compound & space group & system & functional & remark & ²⁷Al C_Q [MHz] \\
\hline
wurtzite AlN & P63mc & Mg on Al's site next to Y on Al's site, charge 0, spin 1/2, about Cs symmetry, nucleus: Al with 4 N at 1.87 to 1.90 Å, 4.52 Å from the atom with the most spin, mean of 2 alike & DD-PBE0 on HSE06 geometries & the sign means little, as η is near 1 & -2.22 \\